According to r2SCAN+rVV10, ScGe2SbTe5 (P3m1, #156) has an average volume per atom of 29.1 Å^3/atom. According to DFT-PBEsol, Hf2ZrTiO8 (P-42m, #111) (-1% biaxial strain in the (001) plane) has an average volume per atom of 10.5 Å^3/atom.